Calculated properties

U<sub>5</sub>ON<sub>3</sub> (space group P2<sub>1</sub>/m) by r2SCAN meta-GGA (remark: the magnetic order is undecided) -> magnetization M 0.0 μB/atom
Cs<sub>3</sub>Na<sub>3</sub>Se<sub>4</sub>Cl<sub>2</sub> (space group P-62m) by r2SCAN meta-GGA -> magnetization M 0.0 μB/atom
Ti<sub>2</sub>SeBr<sub>4</sub> (space group Imm2) by r2SCAN+U+rVV10 -> magnetization M 0.0 μB/atom
Cs<sub>2</sub>HgPdF<sub>6</sub> (space group Fm-3m) by r2SCAN meta-GGA -> magnetization M 0.0 μB/atom
Rb2FeIO6 (space group Fm-3m) by r2SCAN+rVV10 -> magnetization M 0.0 μB/atom
K<sub>3</sub>ScBi<sub>2</sub> (space group Ibam) by r2SCAN meta-GGA -> magnetization M 0.0 μB/atom
NbReCl<sub>6</sub> (space group Fm-3m) by r2SCAN meta-GGA -> magnetization M 0.0 μB/atom
Lu4C3 (space group I-43d) by r2SCAN meta-GGA -> magnetization M 0.0 μB/atom
Ti(TeO<sub>3</sub>)<sub>2</sub> (space group P2<sub>1</sub>) by r2SCAN+rVV10 -> magnetization M 0.0 μB/atom
potassium tetrachloroborate (space group I-42m) by GGA-PBE -> magnetization M 0.0 μB/atom
Cs<sub>3</sub>Ba<sub>2</sub>SbBr<sub>4</sub> (space group R-3m) by r2SCAN+rVV10 -> magnetization M 0.0 μB/atom
CI<sub>6</sub>Cl<sub>3</sub> (space group Cm) by r2SCAN+D4 -> magnetization M 0.0 μB/atom
A15 Nb<sub>3</sub>Ga (space group Pm-3n) by r2SCAN meta-GGA -> magnetization M 0.0 μB/atom
TaFeSi (space group Pnma) by r2SCAN meta-GGA -> magnetization M 0.0 μB/atom
rock salt scandium monosulfide by GGA-PBE -> magnetization M 0.0 μB/atom
LaPtAu (space group F-43m) by r2SCAN meta-GGA -> magnetization M 0.0 μB/atom
GdTi<sub>2</sub>Os<sub>4</sub>B (space group P2/m) by r2SCAN meta-GGA -> magnetization M 0.9 μB/atom
Sc<sub>2</sub>Pt (space group Pnma) by r2SCAN meta-GGA -> magnetization M 0.0 μB/atom
LiAlO2 (space group Cccm) by r2SCAN meta-GGA -> magnetization M 0.0 μB/atom
Na<sub>2</sub>PtF<sub>4</sub> (space group P4/mmm) by HSE06 hybrid DFT -> magnetization M 0.0 μB/atom
CsTlCl3 (space group Fm-3m) by r2SCAN+rVV10 -> magnetization M 0.0 μB/atom
nitronium nitrate (N2O5) (space group P63/mmc) by r2SCAN+rVV10 -> magnetization M 0.0 μB/atom
Ag<sub>2</sub>PdCl<sub>6</sub> (space group P312) by r2SCAN meta-GGA -> magnetization M 0.0 μB/atom
NdCu2Si2 (space group I4/mmm) by r2SCAN meta-GGA (remark: 4f moments left out) -> magnetization M 0.0 μB/atom